DFT results

* thallium iron molybdenum oxide TlFeMo$_2$O$_8$ [P-3]: r²SCAN+U, with HSE06's ε∞ max. Gamma-point phonon frequency (incl. LO/TO splitting) 971 cm-1, highest principal index of refraction 1.94
* lutetium vanadium oxide LuVO$_3$ [Pnma]: r²SCAN+U, with HSE06's ε∞ max. Gamma-point phonon frequency (incl. LO/TO splitting) 717 cm-1, static birefringence Δn(0) 1.03
* iron oxide Fe$_8$O$_9$ [P-1]: r²SCAN+U, with PBEsol+U's ε∞ max. Gamma-point phonon frequency (incl. LO/TO splitting) 565 cm-1, highest principal index of refraction 2.65
* langasite-type Sr$_3$Fe$_3$SbSi$_2$O$_{14}$: r²SCAN+U, with HSE06's ε∞ max. Gamma-point phonon frequency (incl. LO/TO splitting) 1016 cm-1
* manganese titanium oxide Mn$_2$Ti$_3$O$_8$ [C2/m]: r²SCAN+U, with HSE06's ε∞ max. Gamma-point phonon frequency (incl. LO/TO splitting) 758 cm-1, static birefringence Δn(0) 2.96
* manganese indium aluminum sulfide MnInAlS$_4$ [Pnma]: r²SCAN, with PBEsol+U's ε∞ max. Gamma-point phonon frequency (incl. LO/TO splitting) 511 cm-1, highest principal index of refraction 2.73
* calcium vanadium oxide Ca$_2$VO$_3$ [P-3m1]: r²SCAN, with HSE06's ε∞ max. Gamma-point phonon frequency (incl. LO/TO splitting) 601 cm-1, static birefringence Δn(0) 0.166
* α-Cu$_3$V$_2$O$_8$: r²SCAN+U, with HSE06's ε∞ max. Gamma-point phonon frequency (incl. LO/TO splitting) 985 cm-1, static birefringence Δn(0) 0.724
* SrCaMnTiO$_6$ [Pma2]: r²SCAN+U, with HSE06's ε∞ max. Gamma-point phonon frequency (incl. LO/TO splitting) 862 cm-1, highest principal index of refraction 2.47
* hafnium vanadium oxide HfV$_2$O$_6$ [C2/m]: r²SCAN+U, with HSE06's ε∞ max. Gamma-point phonon frequency (incl. LO/TO splitting) 1060 cm-1
* monoclinic Pb2CoWO6 [C2/m]: r²SCAN+U, with HSE06's ε∞ max. Gamma-point phonon frequency (incl. LO/TO splitting) 813 cm-1
* monoclinic RuLaCa2O6 [Pc]: r²SCAN, with HSE06's ε∞ max. Gamma-point phonon frequency (incl. LO/TO splitting) 712 cm-1, static birefringence Δn(0) 0.628